Simulation summary

Within r2SCAN, the (010) surface of WO3 in P21/c (ending in W over O) is found to have a surface energy of 0.9 J/m2. A single germanium impurity atom in D03 FeCo3 was studied in r2SCAN (remark: it replaces Co; with a chemical potential of 0.0 eV for the replaced atom), where its solution enthalpy referenced to the pure solute element equals -0.35 eV. Within r2SCAN with HSE06 band edges, interstitial Be in wurtzite BeTe in P63mc (in the growth that favours it most) is found to have a charge-state +2 formation energy (E_F at the VB maximum) of 1.15 eV, a charge-state +1 formation energy (E_F at the VB maximum) of 2.37 eV, a charge-state 0 formation energy (E_F at the VB maximum) of 4.11 eV, a charge-state -1 formation energy (E_F at the VB maximum) of 6.18 eV, a charge-state -2 formation energy (E_F at the VB maximum) of 8.88 eV and a charge-state -3 formation energy (E_F at the VB maximum) of 11.79 eV. Within r2SCAN, the (110) facet of L12 TiPd3 in Pm-3m (TiPd-terminated, with 2 Pd beneath) is found to have an E_vac − E_F of 3.6 eV.